A Ga atom (bonded to 4 O; 3.42 Å from the defect) at an O vacancy (charge 0; the missing O was bonded to 2 In and 1 Ga; nearest metals Ga at 1.9 Å, In at 1.9 Å, In at 2.4 Å, Zn at 3.3 Å and Zn at 3.4 Å) in amorphous InGaZnO4 of low density (4.75 g/cm³) was studied in r²SCAN (remark: such values missed their lab check; a learned potential made the glass; the structure isn't a minimum in HSE06; the sign means little, as η is near 1), where its ⁷¹Ga NMR quadrupolar coupling parameter C_Q equals 11.9 MHz and its asymmetry parameter η of the electric field gradient tensor equals 1.